Simulation summary

Q: What does r2SCAN+rVV10 give for Fd-3m Ge(110) on Pnma La2TiO5(001)?
A: The work per unit area to separate the interface into two free surfaces is 1.39 J/m^2, the shortest interatomic distance across the interface is 1.91 Å and the interface dipole Δ is 1.97 eV.

Q: What does r2SCAN with hybrid band edges give for amorphous Si0.9La0.1O1.19N0.51 on 4H-SiC (remark: a learned potential made the glass)?
A: The VBO (hole barrier) is 1.147 eV.